Crystal & Case & Functional & Remark & Polar shift of the metal sublattice along the armchair (AC) direction at s = 0.17 Å [Å] & Polar shift of the metal sublattice along the armchair (AC) direction at s = 0.31 Å [Å] & Polar shift of the metal sublattice along the armchair (AC) direction at s = 0.47 Å [Å] & Polar shift of the metal sublattice along the armchair (AC) direction at s = 0.63 Å [Å] & Polar shift of the metal sublattice along the armchair (AC) direction at s = 0.79 Å [Å] \\
\hline
SnS-structured monolayer SnGeSeTe with Ge and Se uppermost and Sn and Te lowermost & polarization flipped uniformly across the cell, lattice held fixed, s = path length covering all atoms & r²SCAN+rVV10 & not checked against measurements & 0.45 & 0.38 & 0.26 & 0.14 & 0.00 \\